Calculated properties

Within HSE06 hybrid DFT, a neutral vacancy on the hafnium sublattice (V_Hf) in rhombohedral MoHf2Ti2C5 [R-3m, #166] (supercell of 40 atoms) is found to have a density of states within about 0.4 eV of the Fermi level of 0.218 states/eV per atom. Within DFT (PBEsol), trigonal BiHgCsF6 [P312, #149] (remark: doubtful) is found to have a hole mass (harmonic mean over directions) of 5.155 m_e. Within r2SCAN meta-GGA, a neutral silicon antisite on the boron site (Si_B) (9-fold site) in orthorhombic Fe6B2Si [Immm, #71] (supercell of 36 atoms) is found to have a density of states within about 0.4 eV of the Fermi level of 0.648 states/eV per atom, a spin polarisation near the Fermi level of -37.71 %, a net spin moment of the cell of 46.69 μB and a largest spin moment on one atom of 2.326 μB. orthorhombic La4PSb3 [Cmmm, #65] was studied in BLYP, where its density of states within about 0.4 eV of the Fermi level equals 0.181 states/eV per atom. Arsenic-site germanium (Ge_As) in monoclinic YLi3As2 [C2/m, #12] (1 out of 8) was studied in HSE06 hybrid DFT, where its theoretical widest gap near the Fermi level equals 0.316 eV and its theoretical gap between filled and empty levels equals 0.000 eV. Within r2SCAN+D3(BJ), a neutral vacancy on the carbon sublattice (V_C) (site 1 of 3) in trigonal Ti5NbC6 [P-3m1, #164] (supercell of 48 atoms) is found to have a density of states within about 0.4 eV of the Fermi level of 0.240 states/eV per atom. Within r2SCAN+D3(BJ), a neutral Sc vacancy (next to 2 I and 4 S) in a sheet of Sc2S2BrI (36-atom cell, from the pure elements) is found to have a formation energy of 8.55 eV. The (110) facet of cubic KCsSiH6 [F-43m, #216] (film thickness 11.4 Å) was studied in DFT-LDA, where its ionization potential equals 4.29 eV. Within r2SCAN meta-GGA, the (010) surface of CaMg5Ag2 [Immm] (13.0 Å film) is found to have a density of states within about 0.2 eV of the Fermi level of 0.534 states/eV per atom. The (001) facet of orthorhombic MoW5V6 [Immm, #71] (film thickness 19.3 Å) was studied in PET-MAD-S 1.6 (machine-learned potential), where its surface energy equals 3.34 J/m2. The (001) facet of tetragonal Pd4Ti [I4/m, #87] (film thickness 5.8 Å) was studied in HSE06 hybrid DFT (remark: doubtful: it includes the strain energy of another functional's geometry), where its surface energy equals 1.59 J/m2. A neutral antimony antisite on the phosphorus site (Sb_P) in hexagonal Ni2La2SbP [P-6m2, #187] (24-atom cell, chemical potentials of the pure elements) was studied in HSE06 hybrid DFT (remark: doubtful: it includes the strain energy of another functional's geometry), where its formation energy equals 0.68 eV. A neutral cadmium antisite on the tellurium site (Cd_Te) (next to 4 Cd) in monoclinic HgCd5Se4Te2 [Cm, #8] (36-atom cell, chemical potentials of the pure elements) was studied in HSE06 hybrid DFT, where its formation energy equals 3.14 eV. A neutral Au interstitial in Au3Ag7In2 [P3m1] (48-atom cell) was studied in r2SCAN meta-GGA, where its density of states within about 0.4 eV of the Fermi level equals 0.287 states/eV per atom. Within DFT (PBEsol), the (100) facet of tetragonal AgPd2Ti2 [P4/mbm, #127] (film thickness 11.1 Å) is found to have a surface energy of 2.05 J/m2. A neutral Ba vacancy (14-fold site) in Ba2Ca2PBiO [I4mm] (35-atom cell, from the pure elements) was studied in vdW-DF2 (remark: doubtful: it includes the strain energy of another functional's geometry), where its formation energy equals 3.13 eV. A neutral vacancy on the palladium sublattice (V_Pd) (site 1 of 4) in tetragonal ZnCu2Pd9 [P4/mmm, #123] (supercell of 48 atoms) was studied in HSE06 hybrid DFT, where its density of states within about 0.4 eV of the Fermi level equals 0.636 states/eV per atom. tetragonal Sn8NiCoPd2 [I4/mmm, #139] was studied in vdW-DF-cx (remark: doubtful: it includes the strain energy of another functional's geometry), where its energy of mixing from PdNiSn4 and PdCoSn4 in the P4/mmm structure equals 1.114 meV/atom. The (11-20) facet of rhombohedral CuNiSrSi [R3m, #160] (film thickness 8.1 Å) was studied in DFT (PBEsol), where its work function equals 3.51 eV. Within HSE06 hybrid DFT, the (10-10) facet of rhombohedral Ga4Rh2IrSr [R-3m, #166] (film thickness 4.8 Å) (remark: doubtful: it includes the strain energy of another functional's geometry) is found to have a surface energy of 1.42 J/m2. W substituting for Ge in GeAs2Te4 [R-3m] (1 in 4) was studied in r2SCAN meta-GGA (remark: doubtful: the moment doesn't fit the electron count, so bands are partly filled on this k-mesh), where its net spin moment of the cell equals 3.304 μB and its largest spin moment on one atom equals 2.228 μB. Sr4Zn2Sb3P [Cm] was studied in HSE06 hybrid DFT, where its theoretical band gap equals 0.70 eV. Within r2SCAN+rVV10, zinc-site silicon (Si_Zn) in monoclinic zinc tungstate (1 out of 4) is found to have a net spin moment of the cell of 2 μB and a largest spin moment on one atom of 0.411 μB. trigonal Al2GdSi2 [P-3m1, #164] was studied in HSE06 hybrid DFT, where its theoretical band gap equals 0.00 eV. hexagonal Al6Ga2Co [P-62m, #189] was studied in HSE06 hybrid DFT (remark: doubtful: it includes the strain energy of another functional's geometry), where its formation energy equals -0.12 eV/atom. Within HISS, the (0001) facet of trigonal Pd2TeSe6 [P-31m, #162] (film thickness 4.8 Å) is found to have a theoretical band gap of 0.93 eV. Within DFT (PBEsol), a neutral N vacancy (next to 3 Ga and 3 In) in In3GaN4 [R-3m] (32-atom cell, from the pure elements) (remark: doubtful) is found to have a formation energy of 1.25 eV. A 2D form of orthorhombic GaCrSe3 [Cmc21, #36] (1-layer) was studied in r2SCAN+rVV10, where its largest spin moment on one atom equals 3.047 μB. Indium-site zinc (Zn_In) (site 1 of 2) in monoclinic In2HgSe2Te2 [C2, #5] (1 out of 10) was studied in PET-OMat-S+D3(BJ) (machine-learned potential), where its substitution energy equals 0.40 eV. The (100) facet of tetragonal Cu4Ag3 [I4/mmm, #139] (film thickness 4.2 Å) was studied in DFT (PBEsol), where its theoretical band gap equals 0.00 eV. Within r2SCAN meta-GGA, SrSeO4 [Cmcm] is found to have a theoretical smallest direct gap of 5.035 eV. Within TM, Pb substituting for Al (next to 3 C) in Al6C3N2 [R-3m] (1 in 18) (remark: doubtful: it includes the strain energy of another functional's geometry) is found to have a substitution energy of 4.95 eV.